the transition state of the gas-phase reaction Hf(CH3)2Cp2 + SiH(OSiH3)3 → HfH(CH3)2Cp + Si(OSiH3)3(cyclo[CHCHCHCHCH]), singlet path; second reactant: a molecular model of a hydride; surface modeled: silica; ωB97X-D3(BJ) (remark: another of the model's groups binds in the highest saddle, which may lie too low); C-Si Mayer bond order (additional bond between the two reactants) 0.22; total Hirshfeld charge on the first reactant's atoms -0.01 e